Simulation summary

amorphous SiO2 with a surface F coverage of 4.1 nm⁻², etch step (*O)2SiF2 + ClF3(g) → (*O)SiF3 + *OClF2 (ClF3 breaking the Si-O back bond; once the site has reacted with 1 HF), cleavage of the 1.60 Å bond of the Si initially coordinated by F at 1.56 and 1.57 Å and O at 1.60 and 1.60 Å, cell area 1.45 nm² by r²SCAN+rVV10 (remark: one patch of a glass that a learned potential made; one site of one small amorphous model; the surface is metastable, as it has a lower form) -> length of the newly formed Si–F bond in the product 1.57 Å, length of the newly formed O–Cl bond in the product 1.80 Å